Computed values

P2S6Sn(0001) (R3, #146) (terminated by 3 S over P, from the bulk band edges) was studied in r2SCAN+rVV10, where its CBM depth below vacuum equals 4.93 eV.